Calculated properties

| compound | case | method | remark | result |
|---|---|---|---|---|
| Ge(110) with H termination away from the reaction site | reaction PH2* + H* → PH* + H2(g) (elimination from an adsorbed fragment; the group's H leaves with the other site's H) at two bonded surface atoms (Ge-PH2 and Ge-H), 1.36 nm² cell | HSE06-D3(BJ)//r²SCAN+rVV10 | not checked against measurements; the path's product lies well above the lowest | overall reaction energy, products separated 2.11 eV; surface reaction energy excluding product desorption 2.04 eV; desorption energy of the volatile product 0.07 eV |
| amorphous Ga-Zn oxide (Ga:Zn = 1:5) | O atom (of a hydroxyl; neighbours Ga at 1.93 Å (which has 4 O), Zn at 2.13 Å (4 O), Zn at 2.19 Å (4 O); H at 0.993 Å; 0.99 Å from the defect) at interstitial H (charge +1; as a hydroxyl; nearest metals Zn at 2.4 Å, Ga at 2.5 Å, Zn at 2.6 Å, Ga at 2.6 Å and Zn at 2.8 Å), 1 eV broadening, energy scale calibrated to ZnO's measured peak | LAK with a full core hole on r²SCAN geometries | not checked against measurements; a learned potential made the glass | absolute height of the 1st of 2 peaks in the oxygen K-edge absorption spectrum 1.54 Mb; cross section at the 2nd of 2 maxima in the O K-edge NEXAFS 0.35 Mb |